Simulation summary

r²SCAN run on sinoite (Si2N2O), O(N), μ_tot(q = +1) = 0 μB, μ_tot(q = 0) = 1 μB (remark: one charge is never the lowest (negative U); such values missed their lab check) finished: reorganization energy in charge state +1, from the optimized geometry of charge state 0 = 2.91 eV
LAK on r2SCAN geometries run on ZnSe (F-43m) with a substitutional nitrogen concentration of 1.4×10²¹ cm⁻³ (6.25% of the selenium sublattice), periodic neutral impurities, r2SCAN lattice of the undoped host, spin-orbit coupling neglected (remark: not checked against measurements) finished: host-core-aligned shift of the valence band maximum (VBM) with doping = 0.043 eV, remaining spectral weight at the top of the valence band = 92 %, proportion of the VBM wavefunction residing on N = 5.9 %, CBM energy of the doped crystal relative to the pristine CBM, after alignment at the host cores = -0.258 eV, unfolded weight at the conduction band edge Ec = 92 %, percentage contribution of nitrogen to the conduction band minimum (CBM) = 4.7 %
rev-vdW-DF2 run on elementary step CH3CCHCCH3* + * → CH3CCHCCH2* + H* on NiAl(100) with Al termination (remark: not checked against measurements) finished: ΔEr (each adsorbed species calculated separately) = 0.12 eV
RPBE run on Rh_1 on Pt(111) (remark: the same calculation in r2SCAN+rVV10 missed its lab check on barriers) finished: hopping barrier along the easiest diffusion direction = 0.227 eV
r2SCAN+rVV10 run on substitutional Ca on the W site in freestanding 2H-WSe2 monolayer (remark: such values missed their lab check) finished: (2−/−) double acceptor level above the valence band = 1.73 eV, (2−/−) double acceptor level below the conduction band = -0.03 eV, (-1/-2) transition level referenced to vacuum = -3.62 eV
rev-vdW-DF2 run on Si(110) surface with all other sites capped by H, band of the Si-H stretch of SiH bonded to three Si (2 modes per cell) at the reacting site after the step Br* + H* → HBr(g) (at two bonded surface atoms (Ge-Br and Ge-H)), 1.3 nm² surface cell (remark: the product may have lower forms) finished: harmonic band position averaged over modes with intensities as weights = 2064 cm⁻¹
rev-vdW-DF2 run on α-cristobalite SiO2(101) with 4.9 single silanols per nm², band of the N-H stretch of NH bonded to Hf and N (one mode per cell) at the reacting site after the step O-HfCl3* + Me2NNH2 → O-HfCl2(NHNMe2)* + HCl (earlier: HfCl4 binds at O-H and loses Cl as HCl), 1.6 nm² cell (remark: not checked against measurements; the product may have lower forms) finished: IR intensity per cell with the field normal to the surface = 2.1 km/mol
LAK on r2SCAN geometries run on non-crystalline Ga-Zn oxide of metal composition Ga:Zn = 1:5, O atom (bonded to 4 Zn; 3.24 Å from the defect) at an O vacancy holding two H (charge 0; as two H on metals; the missing O was bonded to 4 Zn; nearest metals Zn at 1.6 Å, Zn at 2.1 Å, Zn at 2.1 Å, Zn at 2.7 Å and Zn at 3.5 Å) (remark: such values missed their lab check; a learned potential made the glass; includes a lasting rearrangement of the glass) finished: oxygen-17 quadrupolar coupling C_Q = 0.98 MHz
PBEsol run on ZrO2, tetragonal, S.G. P42/nmc, cation sites 6.25% Ba and 12.5% Nb, cell and ions relaxed to zero stress, single Zr26Nb4Ba2O64 SQS cell (remark: not checked against measurements; the tetragonal cell is distorted, and is tetragonal only on average) finished: shortest axis of the pseudocubic unit cell = 5.127 Å, intermediate edge length of the pseudocubic cell = 5.132 Å, longest pseudocubic lattice parameter = 5.308 Å
rev-vdW-DF2 run on bilayer of BiTeI (Te-Bi-I from the bottom) midway between AbC AcB and AbC BaC stacking, stacking listed bottom to top, anions in uppercase (remark: not checked against measurements; sensitive to the choice of valence shells) finished: energy difference relative to the AbC AcB stacking configuration = 19.78 meV per unit cell, interlayer spacing d (between the facing atomic planes) = 3.355 Å
HSE06 ΔSCF on r2SCAN geometries run on non-crystalline In-Zn oxide of metal composition In:Zn = 5:1, O atom (neighbours In at 2.11 Å (which has 5 O), In at 2.23 Å (5 O), In at 2.30 Å (6 O), In at 2.31 Å (6 O); 2.41 Å from the defect) at interstitial H (charge -1; as H on metal; nearest metals In at 1.9 Å, In at 2.0 Å, In at 2.8 Å, Zn at 3.0 Å and In at 3.2 Å) (remark: not checked against measurements; a learned potential made the glass; usually not the lowest form at this charge; includes a lasting rearrangement of the glass; without the cell's charged background, about 0.2 eV higher per unit of positive charge) finished: O 1s XPS binding energy shift vs. the mean over O atoms in the defect-free film = -0.27 eV
HSE06 run on monoclinic HfO2, Fe(i), μ_tot(q = +2) = 4 μB, μ_tot(q = +1) = 3 μB (remark: such energies were too low in their lab check) finished: classical (Franck-Condon) emission energy for radiative electron capture at charge +2 = 1.33 eV, vertical photoionization energy for electron emission from charge state +1 = 3.20 eV
r2SCAN+rVV10//rev-vdW-DF2 run on SiH2I2 on Ni/Si-terminated NiSi(111) with 1.3 iPr-amd nm⁻² preadsorbed, 1.54 nm² cell, iPr-amd: N,N'-diisopropylacetamidinate (remark: the same calculation in rev-vdW-DF2 missed its lab check on clean surfaces; an adsorbed state may be short-lived) finished: ΔE_ads (negative for stable adsorption) = -0.65 eV
LAK on r2SCAN geometries run on amorphous Ga2O3, Ga atom (bonded to 5 O; 2.88 Å from the defect) at interstitial H (charge -1; as a hydroxyl; nearest metals Ga at 2.5 Å, Ga at 2.5 Å, Ga at 2.7 Å, Ga at 2.9 Å and Ga at 3.1 Å) (remark: such values missed their lab check; a learned potential made the glass; metals trap two of the electrons) finished: NQCC C_Q for Ga-71 = -21.5 MHz
r2SCAN molecular dynamics run on F/Cu(111) at a coverage of 6.1 atoms/nm², recoil ejection of CuF from the surface, recoil of 5.356 eV along the outward normal given to the entire CuF group with the ligands it shares with neighbours, 9 Cu–Cu and 2 F–Cu surface bonds, Cu 1.44 Å beneath the top atom, cell area 0.66 nm², 0 K, one trajectory (remark: may be off, as the trajectory didn't conserve energy well) finished: sphere-integrated magnetic moment on the CuF fragment after 15.46 fs = 0.00 Bohr magnetons, sphere-integrated magnetic moment on the CuF fragment after 31.11 fs = 0.00 Bohr magnetons, sphere-integrated magnetic moment on the CuF fragment after 47.9 fs = 0.00 Bohr magnetons, sphere-integrated magnetic moment on the CuF fragment after 70.34 fs = 0.00 Bohr magnetons, sphere-integrated magnetic moment on the CuF fragment after 93.23 fs = 0.00 Bohr magnetons, sphere-integrated magnetic moment on the CuF fragment after 119.38 fs = 0.00 Bohr magnetons
HSE06-D3(BJ)//r2SCAN+rVV10 run on fluorinated monoclinic HfO2(-111), with 18.3 F per nm², reaction Hf* + 4 F* + 4 CH3OH(g) → Hf vacancy + Hf(OCH3)4(g) + 4 HF(g) at a top Hf atom (originally bonded to 6 F; already out on the surface, 6.3 Å from its lattice site), in a rebuilt form of the surface, 1.31 nm² cell (remark: r2SCAN+rVV10 missed its lab check on which materials etch; the surface has many rebuilt forms, and lower ones may exist; the surface is metastable, as it has a lower form) finished: energy of the overall reaction per atom removed = 4.16 eV
HSE06 on r2SCAN geometries run on amorphous oxide with a metal composition of In:Ga:Zn = 1:4:1, O atom (of a hydroxyl; neighbours Ga at 1.87 Å (which has 4 O), In at 2.37 Å (6 O); H at 0.970 Å; 0.97 Å from the defect) at interstitial H (charge -1; as a hydroxyl; nearest metals Ga at 2.4 Å, In at 2.7 Å, Ga at 3.0 Å, Ga at 3.3 Å and Ga at 3.4 Å) (remark: such values missed their lab check; a learned potential made the glass; metals trap two of the electrons, and in HSE06 such forms are almost never as stable as charge +1; includes a lasting rearrangement of the glass; the sign means little, as η is near 1) finished: oxygen-17 quadrupolar coupling C_Q = 6.40 MHz, quadrupolar asymmetry parameter ηQ = 0.99
a collision-limit estimate on CCSD(T)//PBE0-D3(BJ) run on gas-phase reaction NiCl2(cod) → NiCl2 + cod, cod: 1,5-cyclooctadiene (remark: not checked against measurements; a ground state's spin is unsure; the program warned about an electronic state) finished: upper limit of log10 k∞ (k∞ in s⁻¹) at 200 °C = 3.8, upper limit of log10 k∞ (k∞ in s⁻¹) at 300 °C = 6.3, upper limit of log10 k∞ (k∞ in s⁻¹) at 400 °C = 8.1
r2SCAN+rVV10 run on SiMe3Cl adsorbed on bare rutile GeO2(110), molecularly adsorbed at 0.93 per nm² (remark: at best metastable, as a reacted form is lower in r2SCAN+rVV10) finished: shortest interfacial Cl-Ge bond, adsorbate Cl to substrate Ge = 2.65 Å, largest change in Si-Cl bond length on adsorption = 0.061 Å, largest change in Si-C bond length on adsorption = -0.013 Å
r2SCAN with half a core hole run on non-crystalline In-Ga oxide of metal composition In:Ga = 1:2, O atom (neighbours Ga at 1.82 Å (which has 4 O), In at 2.12 Å (6 O), In at 2.15 Å (6 O)), undefected host, quenched structure no. 6, broadening width 1 eV, energies corrected to reproduce the experimental peak in ZnO (remark: such values missed their lab check; a learned potential made the glass) finished: O K-edge XANES peak energy (peak 5 of 5) = 547.0 eV
HSE06 run on In on Si's site near the interface of amorphous SiO2 on amorphous InGaZnO4, 2.1 Å into the amorphous SiO2 from interface 1, at a site bonded to 4 O (remark: one site in one model; includes a wider rearrangement of the stack; involves a charge at which the stack's own anions bond to each other; not converged with the cell's size; its depth differs with its charge; this method missed its lab check) finished: spacing of the (q/q−1) and (q+1/q) charge transition levels, U_eff = ε(q/q−1) − ε(q+1/q), at q = 0 = -0.11 eV
RPBE + transition-state theory with a kT/h prefactor run on Si dangling bond with mixed Ge/O/Si backbonding near the interface of a HfO2/SiO2 stack on Si0.5Ge0.5(001) pseudomorphic to Si, 0.4 Å into the Si0.5Ge0.5 from interface 4, the lower (001) face of Si0.5Ge0.5 against SiO2, total charge 0, reaction: among the atoms of Si• + HF, a step that breaks Hf-F and forms Si-F (remark: one path at one site in one model; a more direct path may be much lower; the products have a lower arrangement; not checked against measurements) finished: reverse rate per second, log10, at T = 125 °C = 5.1, reverse rate per second, log10, at T = 400 °C = 8.5
rev-vdW-DF2 run on TS geometry for migration of atomic nitrogen into Rh(100), 5.2 at./nm² of adsorbed N (3 per simulation cell), path linking the weakest-bound atom's most stable surface and subsurface (to 2.15 Å depth) sites, others as surface spectators finished: lower transverse-mode frequency of nitrogen in the rigid-lattice approximation = 541 cm⁻¹, frequency ν of the stiffer of the two N vibrations perpendicular to the diffusion path, host held fixed = 746 cm⁻¹
HSE06 run on 4H-SiC, B(Si)-Sc(Si) associate, 4H polytype, charge -1, spin 1/2, on the hexagonal site of Si and the quasi-cubic site of Si, about Cs symmetry, nucleus: Si with 4 C at 1.87 to 1.89 Å, 4.53 Å from the atom with the most spin, mean of 2 alike (remark: the isotropic part lacks core polarization) finished: A_iso(²⁹Si) = -8.88 MHz, anisotropic ²⁹Si hyperfine constant b (A∥ = a + 2b) = -2.07 MHz
PBEsol on HSE06 geometries run on bixbyite In2O3 in Ia-3, Mo on In's site next to Si on In's site, charge +2, spin 1, on the In site with 6 O at a mean 2.19 Å and the In site with 6 O at a mean 2.19 Å, about C1 symmetry, nucleus: In with 6 O at 2.15 to 2.37 Å, 3.3 Å from the atom with the most spin (remark: the isotropic part lacks core polarization) finished: indium-115 isotropic HFC constant = 316 MHz, b(¹¹⁵In) (A∥ = a + 2b) = 1.23 MHz
LAK on r2SCAN+rVV10 geometries run on 2H-WSe2 (P63/mmc) containing 2.0×10²¹ cm⁻³ substitutional F_Se defects (6.25% of Se sites), bulk van der Waals crystal, ordered neutral dopants, lattice fixed at undoped-host r2SCAN+rVV10 values, m (Cs) site, without spin-orbit coupling (remark: not checked against measurements) finished: calculated intrinsic band gap of the host material = 1.201 eV
r2SCAN+rVV10//rev-vdW-DF2 run on TiBr4 adsorbed on Si-terminated C54-TiSi2(111) precovered with 3.7 N(CH3)2 per nm², 1.36 nm² cell (remark: a rough estimate, and no saddle; the path's top lies elsewhere) finished: energy for the molecule to squeeze through the adlayer, with the gas-phase molecule as zero = 0.24 eV
r2SCAN+rVV10 run on perovskite-type SrZrO3 in which magnesium replaces 1 of the zirconium atoms and lanthanum replaces 2 of the strontium atoms in 8 formula units, energetically preferred among sampled configurations, mechanically free, P1 structure (remark: not checked against measurements) finished: average Mg–ligand bond length = 2.104 Å, minimum bond length around Mg = 2.084 Å, effective coordination number (ECN) of magnesium = 6, largest magnesium shift from the ideal position = 0.02 Å, largest oxygen shift from the ideal position = 0.58 Å
HSE06 + transition-state theory with r2SCAN prefactors run on interstitial hydrogen in amorphous indium tin zinc oxide (In:Sn:Zn = 4:1:1), simulation cell of 150 atoms, sample ID 5 (remark: a learned potential made the glass; the activation energy is too high, to judge by measurements on In-Ga-Zn oxides) finished: defect diffusivity at 100 °C in charge state +1, as log10(D in cm²/s) = -17.8, defect diffusivity at 200 °C in charge state +1, as log10(D in cm²/s) = -14.3, defect diffusivity at 300 °C in charge state +1, as log10(D in cm²/s) = -12.0, defect diffusivity at 400 °C in charge state +1, as log10(D in cm²/s) = -10.5
DD-PBE0 on HSE06 geometries run on antiferrodistortive SrTiO3, Pd(Ti), charge -2, spin 1, about Ci symmetry, nucleus: Ti with 6 O at 1.80 to 2.02 Å, 3.9 Å from the atom with the most spin, mean of 4 alike (remark: not checked against measurements; some of the distortion may be the host's own) finished: quadrupole coupling constant eQV_zz/h for titanium-47 = -28.1 MHz
RPBE run on a single Sb adatom at a close-packed step of Ta(110) finished: total-energy difference, adatom at the base of the step minus adatom on the terrace = -0.614 eV
r²SCAN run on interstitial germanium impurity in amorphous hydrogenated silicon-rich nitride (SiN:H, 13% H), charge state +1, averaged over the lowest-energy site in each cell (remark: this method missed its lab check; the glass is a bond-switching model; an electronic state is unsure) finished: shortest Ge–X distance (X = any atom) = 1.72 Å